Simulation summary

## Ga2AlInO6 in Cm
PBEsol+D3(BJ) results
remark: doubtful: it includes the strain energy of another functional's geometry
energy of mixing from InGa3O6 and InAl3O6 in the Cm structure: 15.18 meV/atom

## InAl2GaO6 in Cm
DFT (PBE) results
energy of mixing from InGa3O6 and InAl3O6 in the Cm structure: -0.581 meV/atom

## Ga5AlIn2O12 in P1
DFT (PBEsol) results
remark: doubtful: it includes the strain energy of another functional's geometry
energy of mixing from InGa3O6 and InAl3O6 in the Cm structure: -1.945 meV/atom